Computed values

RPBE//r2SCAN+rVV10 gives the ligand transfer F* + Ga(CH3)3 → CH3* + GaF(CH3)2, which hands CH3 to a top Ga atom (originally bonded to 5 F) on GaF3(01-12) slab at its fivefold-coordinated site (2.01 nm² cell) (remark: not checked against measurements) a ΔE_rxn (separated reactants → separated products) of 0.24 eV, an E(adsorbed products) − E(separated reactants) of -0.80 eV and a desorption energy (E_des) of the gas-phase product of 1.03 eV.
r²SCAN predicts that an In atom (bonded to 6 O; 3.89 Å from the defect) at an O vacancy (charge 0; the missing O was bonded to 1 In and 3 Zn; nearest metals Zn at 1.5 Å, In at 1.9 Å, Zn at 2.3 Å, Zn at 2.5 Å and Zn at 3.7 Å) in amorphous mixed oxide of indium, gallium and zinc in the atomic proportions 2:1:2 (remark: not checked against measurements; a learned potential made the glass; with the core hole its sign may differ) has an initial-state contribution to the In 1s binding energy shift from the average over In atoms in the defect-free film of -0.74 eV and an initial-state contribution to the In 1s binding energy shift, referenced to the same atom with no defect present of -0.20 eV.
ωB97M(2) with measured sublimation enthalpies gives the reaction W((CH3)3CN)2(N(CH3)2)2(g) + BH3(g) → W(s) + BH2N(CH3)2(g) + HN(CH3)2(g) + 3 C2H4(g) + 2 HCN(g) + 2 H2(g) (remark: the same calculation in ωB97M-V missed its lab check) a ΔHr at 298 K of 4.88 eV.
harmonic transition-state theory on r2SCAN+rVV10//rev-vdW-DF2 predicts that the bond-breaking step MoO2Cl2* → MoO2Cl* + chlorine adatom on molybdenum (110) with a preadsorbed CO density of 7.1 nm⁻² (1.12 nm² cell) (remark: the same calculation in rev-vdW-DF2 missed its lab check on clean surfaces' barriers; may be too fast, as any rise to the separated fragments isn't counted) has a log10 of the reactive sticking probability at 300 °C, assuming no blocking by the layer of 0.0.
r2SCAN+rVV10 gives the reaction P=O + HCl → P(Cl)-OH of one molecule with one P=O bond in PSG with a 1:8 P:Si atomic ratio (modeled as Si32P4O74) (at one 1.45 Å bond picked as typical, with the attacked P bonded to O at 1.45, O at 1.57, O at 1.58 and O at 1.58 Å, and the double bond's O to 1 P, with the molecule beside it, before it reacts) (remark: the glass is a bond-switching model) a Bader charge on the attacked P atom of 3.75 e, a net Bader charge on the double-bond oxygen of -1.46 e, an atoms-in-molecules (AIM) net charge of the molecule's chlorine of -0.32 e and a Bader charge of the transferred hydrogen of 0.34 e.
r²SCAN gives a Bi atom occupying an Y lattice site in cubic yttrium(III) oxide (charge +2, on the Y site with 6 O at 2.28 Å) (remark: such values missed their lab check, which had only other elements) an initial-state chemical shift of the Y 3d binding energy with respect to the defect-free host, averaged over 6 atoms located 3.6 Å from the center of the defect of 0.68 eV and an initial-state chemical shift of the Y 3d binding energy with respect to the defect-free host, averaged over 3 atoms located 4.0 Å from the center of the defect of 0.53 eV.
harmonic transition-state theory on r2SCAN+rVV10//rev-vdW-DF2 predicts that the reaction RuOF4* → RuOF3* + F* on Ru(0001) precovered with 4.9 C2H5 per nm² (1.02 nm² cell) (remark: the same calculation in rev-vdW-DF2 missed its lab check on clean surfaces' barriers; the layer has a lower arrangement that the search missed; the layer rearranges into a higher form than its reference, and a lower one may exist; the search may have missed a lower arrangement of the layer; the barrier may be far too high, as the top wasn't joined to the reactant; no saddle, as the path falls straight to the products; may be too fast, as any rise to the separated fragments isn't counted) has a log10(kf/s⁻¹) at 200 °C of 6.8, a log10(kf/s⁻¹) at 300 °C of 7.9 and a log10(kf/s⁻¹) at 400 °C of 8.6.
PBEsol (partly with r2SCAN force constants) + T-matrix and Boltzmann transport gives a Pd atom occupying a C lattice site in 4H-silicon carbide (4H polytype, hexagonal (h) C site, neutral, averaged over directions) (remark: the same calculation in r2SCAN missed its lab check; from a small supercell, whose images affect the defect strongly) a threshold defect concentration (10% decrease in lattice thermal conductivity κ_lat, 300 K) of 1e+18 per cm³ and a threshold defect concentration (50% decrease in lattice thermal conductivity κ_lat, 300 K) of 2.6e+19 per cm³.